Simulation summary

1. Be$_{4}$CdS$_{3}$Te$_{2}$ (Imm2, no. 44): HLE17 m$_{e}$* 0.48 m_0
2. Sn$_{3}$Mg$_{4}$GeP$_{8}$ (P1, no. 1): TPSS m$_{e}$* 0.87 m_0
3. C$_{6}$H$_{2}$B$_{2}$Cl$_{2}$O$_{4}$ (P$\bar{1}$, no. 2), at 2 GPa: HSE06+D3(BJ) m$_{e}$* 1.45 m_0
4. NbLaCa$_{2}$O$_{6}$ (C2/m, no. 12): SCAN m$_{e}$* 0.90 m_0